| Compound | Functional | Remark | Result |
|---|---|---|---|
| scission of surface-bound Ru(C2H5)Cl(CO)3 into surface-bound RuCl(CO)3 and C2H5 on Ru(0001) | harmonic transition-state theory on rev-vdW-DF2 | this method missed its lab check on barriers; a ligand is bound by another atom than usual; only an estimate, as no saddle converged | log₁₀ of the forward rate constant kf (s⁻¹) at 200 °C -0.8; log₁₀ of the forward rate constant kf (s⁻¹) at 300 °C 1.7; log₁₀ of the forward rate constant kf (s⁻¹) at 400 °C 3.4 |
| the reaction CH2C(C)O* + O* → CHC(C)O* + OH* on Mo(111) | harmonic transition-state theory on RPBE//rev-vdW-DF2 | the barrier may be too low, as DFT didn't follow the whole path | log10 of the forward rate constant in s⁻¹ at 200 °C, per site at unit coverages 0.8; log10 of the forward rate constant in s⁻¹ at 300 °C, per site at unit coverages 2.9; log10 of the forward rate constant in s⁻¹ at 400 °C, per site at unit coverages 4.4; log10 kb (s⁻¹ per site, unit coverages) at 300 °C 6.0 |